Computed values

When Si substituting for Cr in CrIr3 [Pm-3m] (1 in 8) is calculated with DFT-r2SCAN, the D(E) averaged from about 0.4 eV below to about 0.4 eV above E_F is 0.682 states/eV per atom, the near-E_F spin polarization is 31.62 % and the maximum local spin moment is 2.474 μ_B.

When the neutral point defect N_{i} in ScHf5N5 [P-1, #2] (simulation box of 33 atoms) is calculated with DFT-r2SCAN, the D(E) averaged from about 0.4 eV below to about 0.4 eV above E_F is 0.281 states/eV per atom.

We ran r2SCAN+SOC on the point defect Nb_{Ta} in Ta2RuCo5 [Cmmm, #65] (1 in every 8 substituted) and found that its D(E) averaged from about 0.4 eV below to about 0.4 eV above E_F is 0.927 states/eV per atom.

We ran MS1 on the neutral point defect F_{i} in Hf2Pt2Se5Te3 [Pm, #6] (simulation box of 24 atoms) and found that its D(E) averaged from about 0.4 eV below to about 0.4 eV above E_F is 0.199 states/eV per atom.